With r²SCAN, we obtain for orthorhombic Mg₂SnO₄ in Pbam a bulk-to-shear modulus ratio of 1.66, a vl of 7.37 km s⁻¹, a sound velocity vT (shear mode) of 4.26 km s⁻¹, a Debye velocity of 4.73 km s⁻¹, a Debye characteristic temperature of 632 K and a κph,min of 1.8 W/(m K). Experimentally, Mg2SnO4 (spinel, Fd-3m) has a longitudinal speed of sound of 6.83 km/s (polycrystal) and a transverse speed of sound of 3.91 km/s (polycrystal). With r²SCAN, we obtain for cubic Zr₃Al₂O in P4₁32 (remark: metallic, and in good metals electrons carry most of the heat) a bulk-to-shear modulus ratio of 1.57, a vl of 6.83 km s⁻¹, a sound velocity vT (shear mode) of 4.01 km s⁻¹, a Debye velocity of 4.45 km s⁻¹, a Debye characteristic temperature of 518 K and a κph,min of 1.3 W/(m K). Calculations on cubic NaBi₂Sb₃O₁₁ in Pn3̄ with r²SCAN yield a bulk-to-shear modulus ratio of 2.08, a vl of 5.20 km s⁻¹, a sound velocity vT (shear mode) of 2.82 km s⁻¹, a Debye velocity of 3.14 km s⁻¹, a Debye characteristic temperature of 401 K and a κph,min of 1.1 W/(m K). Calculations on rhombohedral GaSiSe in R3̄m with r2SCAN+rVV10 yield a bulk-to-shear modulus ratio of 1.57, a vl of 4.21 km s⁻¹, a sound velocity vT (shear mode) of 2.47 km s⁻¹, a Debye velocity of 2.74 km s⁻¹, a Debye characteristic temperature of 286 K and a κph,min of 0.63 W/(m K). With r²SCAN, we obtain for tetragonal HfPd₅As in P4/mmm (remark: metallic, and in good metals electrons carry most of the heat) a bulk-to-shear modulus ratio of 3.25, a vl of 4.56 km s⁻¹, a sound velocity vT (shear mode) of 2.13 km s⁻¹, a Debye velocity of 2.40 km s⁻¹, a Debye characteristic temperature of 282 K and a κph,min of 0.77 W/(m K). With r²SCAN, we obtain for monoclinic Ti₆Rh₂Al in C2/m (remark: metallic, and in good metals electrons carry most of the heat) a bulk-to-shear modulus ratio of 2.28, a vl of 6.01 km s⁻¹, a sound velocity vT (shear mode) of 3.16 km s⁻¹, a Debye velocity of 3.54 km s⁻¹, a Debye characteristic temperature of 420 K and a κph,min of 1.1 W/(m K). With r²SCAN, we obtain for monoclinic Ca₆ON₂F₃ in C2/m a bulk-to-shear modulus ratio of 2.95, a vl of 5.82 km s⁻¹, a sound velocity vT (shear mode) of 2.81 km s⁻¹, a Debye velocity of 3.16 km s⁻¹, a Debye characteristic temperature of 376 K and a κph,min of 1.0 W/(m K). Calculations on monoclinic Sc₃CoBi in P2₁/m with r²SCAN (remark: metallic, and in good metals electrons carry most of the heat) yield a bulk-to-shear modulus ratio of 2.17, a vl of 4.11 km s⁻¹, a sound velocity vT (shear mode) of 2.20 km s⁻¹, a Debye velocity of 2.45 km s⁻¹, a Debye characteristic temperature of 262 K and a κph,min of 0.61 W/(m K). With r²SCAN, we obtain for orthorhombic Y₂Ru₂Al in Immm (remark: metallic, and in good metals electrons carry most of the heat) a bulk-to-shear modulus ratio of 3.37, a vl of 4.85 km s⁻¹, a sound velocity vT (shear mode) of 2.24 km s⁻¹, a Debye velocity of 2.52 km s⁻¹, a Debye characteristic temperature of 276 K and a κph,min of 0.70 W/(m K). With r²SCAN, we obtain for Tl2Ca3O6 in Pbam a bulk-to-shear modulus ratio of 2.28, a vl of 5.16 km s⁻¹, a sound velocity vT (shear mode) of 2.71 km s⁻¹, a Debye velocity of 3.03 km s⁻¹, a Debye characteristic temperature of 374 K and a κph,min of 1.0 W/(m K). Calculations on cubic MoMn₄Zn in F4̄3m with r²SCAN (remark: metallic, and in good metals electrons carry most of the heat) yield a bulk-to-shear modulus ratio of 1.48, a vl of 5.35 km s⁻¹, a sound velocity vT (shear mode) of 3.19 km s⁻¹, a Debye velocity of 3.53 km s⁻¹, a Debye characteristic temperature of 449 K and a κph,min of 1.2 W/(m K). With r2SCAN+U, we obtain for FeRhO4 in P21/c (remark: metallic, and in good metals electrons carry most of the heat) a bulk-to-shear modulus ratio of 2.24, a vl of 7.18 km s⁻¹, a sound velocity vT (shear mode) of 3.79 km s⁻¹, a Debye velocity of 4.24 km s⁻¹, a Debye characteristic temperature of 581 K and a κph,min of 1.7 W/(m K). With r²SCAN, we obtain for orthorhombic Al₂W₃O₁₂ in Pbcn a bulk-to-shear modulus ratio of 1.30, a vl of 4.70 km s⁻¹, a sound velocity vT (shear mode) of 2.90 km s⁻¹, a Debye velocity of 3.20 km s⁻¹, a Debye characteristic temperature of 383 K and a κph,min of 0.94 W/(m K). With r²SCAN, we obtain for Sr2Ag3Ga4Al in P-4m2 (remark: metallic, and in good metals electrons carry most of the heat) a bulk-to-shear modulus ratio of 2.32, a vl of 3.99 km s⁻¹, a sound velocity vT (shear mode) of 2.09 km s⁻¹, a Debye velocity of 2.34 km s⁻¹, a Debye characteristic temperature of 250 K and a κph,min of 0.59 W/(m K). With r²SCAN, we obtain for hexagonal Ca₂Cu₂AsP in P6̄m2 a bulk-to-shear modulus ratio of 1.43, a vl of 5.66 km s⁻¹, a sound velocity vT (shear mode) of 3.40 km s⁻¹, a Debye velocity of 3.76 km s⁻¹, a Debye characteristic temperature of 419 K and a κph,min of 0.97 W/(m K). Calculations on orthorhombic TiMnP in Pnma with r²SCAN (remark: metallic, and in good metals electrons carry most of the heat) yield a bulk-to-shear modulus ratio of 1.35, a vl of 7.57 km s⁻¹, a sound velocity vT (shear mode) of 4.62 km s⁻¹, a Debye velocity of 5.11 km s⁻¹, a Debye characteristic temperature of 648 K and a κph,min of 1.7 W/(m K).